{"compound": "Ga2O9Sr3Ta", "space_group": "P-3m1", "system": "neutral Sr vacancy (site 1 of 2), 30-atom cell", "method": "hybrid DFT (HSE06)", "mean density of states in a window of roughly ±0.4 eV centred on EF [states/eV per atom]": 0.415}
{"compound": "CrH6K2Na", "space_group": "Fm-3m", "method": "DFT-PBEsol", "Hill shear modulus [GPa]": 21.32, "aggregate Young's modulus Y (VRH) [GPa]": 51.33, "second-order elastic constant C11 [GPa]": 53.27, "second-order elastic constant C12 [GPa]": 16.66, "second-order elastic constant C44 [GPa]": 23.61, "largest on-site spin moment [μB]": 2.875}
{"compound": "NbSe4W", "space_group": "Pmma", "method": "rVV10", "V/N [Å³/atom]": 22.1}
{"compound": "ScVSb", "space_group": "Pnma", "system": "(001) surface, 12.6 Å film", "method": "optB88-vdW", "vacuum work function [eV]": 3.56}
{"compound": "C2GaSTi4", "space_group": "P-6m2", "system": "neutral S vacancy, 32-atom cell, from the pure elements", "method": "DFT (r2SCAN)", "ΔEf [eV]": 3.75}
{"compound": "BaK2O9Ta3", "space_group": "P-3m1", "system": "Ta-site W (site 2 of 2), 1 in 6", "method": "rMS-RPBEl", "mean density of states in a window of roughly ±0.4 eV centred on EF [states/eV per atom]": 0.158}
{"compound": "WSi4C5", "space_group": "R3m", "method": "DFT (r2SCAN)", "cell length a [angstrom]": 3.090, "length of lattice vector c [angstrom]": 39.45}
{"compound": "Pt4NiCu4", "space_group": "I4/mmm", "system": "(001) surface, 3.7 Å film", "method": "DFT (r2SCAN)", "mean density of states in a window of roughly ±0.2 eV centred on EF [states/eV per atom]": 0.921, "near-EF spin polarization [%]": -30.07, "largest on-site spin moment [μB]": 1.151}
{"compound": "Cu2InSc2", "space_group": "P4/mbm", "system": "(100) facet, 7.1 Å film", "method": "DFT-PBEsol", "remark": "doubtful", "mean density of states in a window of roughly ±0.2 eV centred on EF [states/eV per atom]": 0.997}
{"compound": "Ba2Cu2Sc2Se3Te3", "space_group": "Cm", "method": "hybrid DFT (HSE06)", "remark": "doubtful: it includes the strain energy of another functional's geometry", "enthalpy of mixing ΔH_mix from the Cmcm end members BaScCuTe3 and BaScCuSe3 [meV/atom]": 25.25}
{"compound": "Ge4IrRh", "space_group": "I4_1/amd", "method": "HSE03+SOC", "calculated electronic band gap [eV]": 0.00}
{"compound": "MgPt4Sc5", "space_group": "P4/mmm", "system": "neutral Mg vacancy, 40-atom cell, from the pure elements", "method": "PET-OMat-S (machine-learned potential)", "ΔEf [eV]": 1.26}
{"compound": "HfTe6TiZr", "space_group": "P3m1", "system": "Hf-site Bi, 1 in 4", "method": "rVV10", "substitution energy [eV]": 2.67}
{"compound": "CdO6Sr2Te", "space_group": "C2/m", "method": "DFT-PBEsol", "enthalpy of formation [eV per atom]": -2.02}
{"compound": "GaMg3Sn4Sr2", "space_group": "P-4m2", "system": "neutral Ga on the Sn site (site 2 of 3), 30-atom cell, from the pure elements", "method": "PET-OMAD-S (machine-learned potential)", "ΔEf [eV]": 0.20}
{"compound": "CoGe2PdSi2", "space_group": "R3m", "system": "(11-20) facet, 4.0 Å film", "method": "DFT (r2SCAN)", "vacuum work function [eV]": 4.58}
{"compound": "Cu4Ge2S5Se", "space_group": "P1", "method": "DFT-PBEsol", "enthalpy of formation [eV per atom]": -0.34}
{"compound": "Na4SSe3", "space_group": "P3m1", "method": "hybrid DFT (HSE06)", "calculated electronic band gap [eV]": 1.67}
{"compound": "BaCa3Pd", "space_group": "I4mm", "system": "neutral Ca-on-Ba antisite, 25-atom cell", "method": "DFT-PBEsol", "calculated ε(lowest unoccupied) − ε(highest occupied) [eV]": 0.000}
{"compound": "Pd12V", "space_group": "Im-3", "method": "WC", "mean density of states in a window of roughly ±0.4 eV centred on EF [states/eV per atom]": 1.278}
{"compound": "tin", "space_group": "Pa-3", "method": "BEEF-vdW", "mean density of states in a window of roughly ±0.2 eV centred on EF [states/eV per atom]": 0.445}
{"compound": "Y5Ge3", "space_group": "P63/mcm", "system": "Hf substituting for Y (8-fold site), 1 in 20", "method": "PET-OMAD-S (machine-learned potential)", "substitution energy [eV]": 0.61}
{"compound": "HfNi4Al3", "space_group": "P4/mmm", "system": "neutral Al-on-Hf antisite, 32-atom cell, from the pure elements", "method": "AM05", "remark": "doubtful: it includes the strain energy of another functional's geometry", "ΔEf [eV]": -0.04}
{"compound": "CNTa2", "space_group": "P-3m1", "system": "neutral C vacancy, 32-atom cell, from the pure elements", "method": "vdW-DF3-opt2", "remark": "doubtful: it includes the strain energy of another functional's geometry", "ΔEf [eV]": 1.82}
{"compound": "Co3CuS8", "space_group": "R-3", "system": "S-site Te (next to 3 Co and 1 S), 1 in 16", "method": "MS-B86bl", "remark": "doubtful: it includes the strain energy of another functional's geometry", "substitution energy [eV]": 0.39}
{"compound": "CoPt2Zr", "system": "film with its surfaces parallel to the (100) planes, about 8 Å thick ({110} on the underlying tetragonal axes)", "method": "DFT-PBEsol", "vacuum work function [eV]": 4.42}
{"compound": "Al5Mn2V", "space_group": "I4/mmm", "system": "(100) facet, 5.7 Å film", "method": "DFT (r2SCAN)", "remark": "doubtful: it includes the strain energy of another functional's geometry", "surface energy γ [J m-2]": 1.75}
{"compound": "Cd2MgSe2Te", "space_group": "P3m1", "system": "neutral H interstitial, 24-atom cell, from the pure elements", "method": "PBEsol+D3(BJ)", "remark": "doubtful: it includes the strain energy of another functional's geometry", "ΔEf [eV]": 1.54}
{"compound": "CdSTe2Zn2", "space_group": "P3m1", "system": "neutral Te on the S site, 24-atom cell, from the pure elements", "method": "BLYP+D3(BJ)", "remark": "doubtful: it includes the strain energy of another functional's geometry", "ΔEf [eV]": 1.28}
{"compound": "C2HfTa", "space_group": "R-3m", "system": "Ta-site Nb, 1 in 7", "method": "DFT (LDA)", "remark": "doubtful: it includes the strain energy of another functional's geometry", "substitution energy [eV]": 0.20}
{"compound": "Nb3O6Zr", "space_group": "R-3", "system": "Nb-site vanadium, 1 in 12", "method": "HISS", "calculated widest gap in the density of states around EF [eV]": 2.398, "calculated ε(lowest unoccupied) − ε(highest occupied) [eV]": 2.398}
{"compound": "BrPoSc", "space_group": "Pmmn", "system": "free-standing 2D crystal, 2 layers", "method": "r2SCAN+D3(BJ)-ATM", "ionization potential [eV]": 4.90}